Calculated properties

the aqueous cleavage of the Zr-N bond of Zr(OH)3-NHZr(OH)3 (a cluster model of the oxidised surface of a nitride of Zr) by HF with H3O⁺, 3 further explicit waters, etchant at 1 mol/L, its parts already together, a path on which the metal first binds the new group by ωB97M-V/SMD//B3LYP-D4 (remark: this method missed its lab check; rough, as its top isn't a saddle; the metal has fewer neighbors than in many solids, so may react far more easily than its film; the metal may hold too few waters; ωB97M-V's barriers on metals are below measured ones; forms with a further bridge, which can be much lower, were left out) → ΔG‡ at 25 °C (maximum rise in G from the reactants or any prior minimum) 58.2 kJ mol⁻¹, log10 k (Eyring, per bond, k in s⁻¹, 25 °C, 1 M preassociated etchant) 2.6
BaZrO3 crystallized in a perovskite lattice, pseudomorphic (001) layer, equibiaxial strain 0%, crystal symmetry C2/m, pseudocubic axis convention a ≤ b by DFT-LDA (remark: not checked against measurements; its symmetry isn't settled) → cell parameter a 4.146 Å, b lattice parameter 4.146 Å, c lattice parameter 4.156 Å, unit-cell volume per formula unit (V/Z) 71.44 Å^3, average cation–anion–cation bond angle between linked octahedra 171.0 deg, largest absolute difference between a cell angle and 90° 0.1 deg
amorphous Si2N2O, reaction Si-N + NH3 → Si-NH2 + H-N of one molecule with one Si-N bond, at one 1.69 Å bond picked as typical, with the attacked Si bonded to 1 O and 3 N, and the leaving N to 3 Si at angles of 90° and 156° to the bond, at the transition state by r²SCAN+rVV10 (remark: a learned potential made the glass; the attacked bond doesn't fully break; a higher saddle may lie on the way) → Bader charge on Si at the site of attack 3.13 e, partial charge (Bader) on the leaving N -2.14 e, QTAIM charge of the molecule's N atom -1.57 e, QTAIM charge of the transferred H atom 0.50 e
monoclinic (P21/c) HfO2 with Nd on 6.25% of the cation sites and compensating vacancies on 1.56% of the O sites, clamped to the polar phase's (001) plane at -2% biaxial strain, in its own lowest orientation, one quasi-random Hf30Nd2O63 cell by r²SCAN+rVV10 → density ρ 10.244 g/cm^3, effective polar phonon wavenumber 351 cm^-1
breithauptite (nickel antimonide) by GGA-PBEsol (remark: not checked against measurements) → resistivity–mean free path product for transport along a, constant-λ approximation 9.32 ×10⁻¹⁶ Ω m², ρ₀λ product along c (constant mean free path approximation) 10.2 ×10⁻¹⁶ Ω m², (ρ₀λ)_avg, average over transport directions, constant mean free path 9.59 ×10⁻¹⁶ Ω m²
cobalt disilicide(112) surface, fluorite structure, unreconstructed, vicinal to (111), terraces terminated by a complete Si-Co-Si trilayer, third most stable edge termination in PBEsol at mid-range chemical potentials, lowest-coordinated atom 4-fold Co, Si deficit of 1 per period relative to bulk plus terraces by RPBE on rescaled PBEsol geometries (remark: not checked against measurements) → surface energy σ (chemical potentials midway between the pure elements' limits) 1.8 J/m²
hexagonal ruthenium (P63/mmc), Li on Ru's site at the top of the slip by 1/3[1-100] on (0001) by RPBE on r²SCAN geometries (remark: not checked against measurements; the reference site may not be converged) → segregation energy at the site closest to the fault plane (negative = bound) -0.536 eV
hexagonal cobalt (P63/mmc), B trapped at a vacancy, ferromagnetic, B next to 12 Co, including the vacancy's formation, B taken from α-rhombohedral B by PBEsol on rescaled RPBE geometries (remark: not checked against measurements) → solution energy E_sol excluding zero-point energy 0.73 eV